Q: What does rev-vdW-DF2 give for trigonal hafnium titanium sulfide Hf2TiS6 (P-3m1)?
A: The min. optical phonon freq. at Γ (imag. as negative) is 31.90 cm^-1.

Task: estimate the PET-OMAD-S (machine-learned potential) result for wurtzite AlN (P63mc) (-0.75% biaxial strain in the (11-20) plane).
Answer: average lattice thermal conductivity at 300 K 326.5 W/(m·K), phonon thermal conductivity perpendicular to the c-axis at 300 K 334.3 W/(m·K), c-axis component of the lattice thermal conductivity tensor at 300 K 311.1 W/(m·K) and average lattice thermal conductivity of the isotopically pure crystal at 300 K 327.0 W/(m·K)
In experiments on unstrained AlN (2H, P63mc), the thermal conductivity is 2.85 W/(cm K). In experiments on unstrained AlN (P63mc), the thermal conductivity is 285 W/(m K) (300 K). In experiments on unstrained AlN (wurtzite, P63mc), the thermal conductivity is 180 W/(m K) (ceramic).

Q: What does GGA-PBEsol give for orthorhombic magnesium nitride MgN6 (Fddd)?
A: The static dielectric constant is 4.

Task: estimate the GGA-PBEsol result for rhombohedral intermetallic SrPtCuZn (R3m).
Answer: cell volume per atom 21 Å³ per atom

Task: estimate the GGA-PBEsol result for MgSrF2 (R-3m).
Answer: cell volume per atom 19 Å³ per atom

Task: estimate the r²SCAN+D4 result for monoclinic silver thallium bismuth oxide Ag3TlBi2O6 (C2/m).
Answer: average electron effective mass 0.73 mₑ

Task: estimate the r²SCAN+D3(BJ) result for Ca3AsBr3 (Pm-3m).
Answer: min. optical phonon freq. at Γ (imag. as negative) 44.03 cm^-1, average ε_∞ 4.580, long-wavelength refractive index n_∞ averaged over polarisation directions 2.140 and refractive index difference n_e − n_o 0.000

Task: estimate the HSE result for monoclinic lanthanum yttrium oxide La2YO3 (C2/m).
Answer: cell volume per atom 16 Å³ per atom

Task: estimate the TM result for orthorhombic intermetallic TaAu (Cmcm) (in the unit cell of TaPt).
Answer: near-Fermi-level density of states (DOS, window half-width ≈ 0.2 eV) 0.855 states/eV per atom and average v_F 3.754 10⁵ m/s

Task: estimate the PET-OMat-S (machine-learned potential) result for orthorhombic Cu2SiS3 (Imm2).
Answer: bulk elastic modulus 79 GPa

Q: What does PET-OMat-S+D3(BJ) (machine-learned potential) give for trigonal Mg2GeO4 (P-3m1)?
A: The elastic modulus C44 is 66.96 GPa, the highest phonon frequency at q = 0 for the cell used in the calculation is 774.4 cm^-1, the ν_VRH is 0.264, the aggregate compressional wave velocity V_P is 7.093 km s⁻¹, the transverse sound velocity v_t of the polycrystalline aggregate is 4.016 km s⁻¹ and the Debye characteristic temperature from elastic data is 596.5 K.
In experiments on Mg2GeO4 (olivine structure, Pnma), the longitudinal speed of sound is 7.31 km/s (polycrystal, bulk density 4.038 g/cm3) and the transverse speed of sound is 4.16 km/s (polycrystal, bulk density 4.038 g/cm3).

Q: What does PET-OMAD-S (machine-learned potential) give for rhombohedral cesium indium bromide CsInBr2 (R-3m)?
A: The elastic modulus C44 is 11.75 GPa, the ν_VRH is 0.335, the aggregate compressional wave velocity V_P is 2.405 km s⁻¹, the transverse sound velocity v_t of the polycrystalline aggregate is 1.199 km s⁻¹ and the Debye characteristic temperature from elastic data is 117.2 K.